DFT results

r²SCAN run on Y2PtSi3 [P6/mmm], Au substituting for Pt, 1 in 4 finished: a-axis lattice constant = 8.110 Å, unit-cell parameter c = 4.129 Å, ⟨dNN⟩ (dopant site, 3-fold coordination) = 2.398 Å, change in cell volume per atom = 0.556 %
N12 run on Al4As6Ga3Sb [Imm2], neutral V_Ga defect (site 2 of 3), 28 atoms per supercell, pure elements as reference (remark: doubtful) finished: formation energy = 3.35 eV